Calculated properties

* delafossite AgInO2 [R-3m], Rh substituting for Ag, 1 in 7: GGA-PBEsol (remark: doubtful: differences from other cells or methods may come from unequal k-meshes, smearings or other settings) largest spin moment on one atom 1.136 μB
* monoclinic Zn5AuNi6 [P2/m, monoclinic], Vac_Zn (q = 0) center (next to 8 Ni and 4 Zn), 24-atom cell: optB86b-vdW density of states within about 0.4 eV of the Fermi level 0.633 states/eV per atom
* monoclinic GaInS2 [P21/m, monoclinic], (100) slab, 12.7 Å film: HISS computed band gap 1.77 eV
* monoclinic ZnHg2STe2 [Cm, monoclinic], Se_Te center (site 2 of 4), 1 in 12: SevenNet-0 (machine-learned potential) substitution energy -0.25 eV
* cubic Ga5MgO8 [F-43m, cubic]: r2SCAN+D3(BJ) computed band gap 0.00 eV
* CeRh2Si2 [I4/mmm], Co substituting for Rh, 1 in 10: GGA-PBEsol substitution energy 0.82 eV
* tetragonal Pt8Hf [I4/mmm, tetragonal], O_i (q = 0) center, 27-atom cell: r²SCAN largest shift of a host atom 0.256 Å
* tetragonal Zn2Pt2Ba [I4/mmm, tetragonal]: r2SCAN+SOC volume 20.8 Å³/atom
* monoclinic NbAuS3 [P21/m, monoclinic]: r2SCAN+D3(BJ) lattice constant a 7.464 Å, lattice constant b 3.286 Å, lattice constant c 9.052 Å, density 6.077 g/cm³, mean distance to the nearest neighbour 2.363 Å, β of the conventional cell 108.2 °
* orthorhombic SnAuCa4N2 [Amm2, orthorhombic], (110) slab, 5.7 Å film: LDA surface energy 1.15 J/m2
* trigonal ZrHfC2 [P-3m1, trigonal], Zr_i (q = 0) center, 36-atom cell, from the pure elements: r2SCAN+SOC (remark: doubtful: it includes the strain energy of another functional's geometry) defect formation energy 9.20 eV
* monoclinic Sn2Au2Pd [C2/c, monoclinic]: GGA-PBEsol bulk modulus 115 GPa